Simulation summary

Ti diffusion along the coincidence interface of Cu(111) with Ti-terminated TiN(111), matched at 4:3 surface cells, rotated by 30°, TiN strained by -2.4% and -2.4%
functional: PBEsol
remark: the same calculation in r2SCAN missed its lab check; an idealized interface
segregation energy from the energetically most favorable site in bulk copper (negative if exothermic): -0.13 eV